First-principles data

We ran WC on hexagonal rubidium chloride (RbCl) (P6₃/mmc, no. 194) and found that its min. optical phonon freq. at Γ (imag. as negative) is 42.15 cm⁻¹.